{"compound": "amorphous InGaZnO4 quenched at 3 K/ps", "system": "In atom (neighbours O at 2.04, 2.07, 2.11 and 2.11 Å; nearest metal Zn at 3.16 Å; 3.92 Å from the defect) at an O vacancy (charge +2; the missing O was bonded to 3 Ga; nearest metals Ga at 1.7 Å, Ga at 2.1 Å, Ga at 2.7 Å, Ga at 2.7 Å and In at 3.3 Å)", "method": "r2SCAN ΔSCF", "remark": "not checked against measurements; a learned potential made the glass; includes a lasting rearrangement of the glass; without the cell's charged background, about 0.2 eV higher per unit of positive charge", "EB(In 3d) − ⟨EB(In 3d, defect-free film)⟩ [eV]": 0.24}